Computed values

We ran PBE on TiSi₂TaC₄ in No. 156 and found that its lattice parameter a is 3.206 Å and its unit-cell parameter c is 10.91 Å.
We ran PET-OMAD-S (machine-learned potential) on Pd4Si3Ge in R3 and found that its V/N is 14.3 Å^3/atom.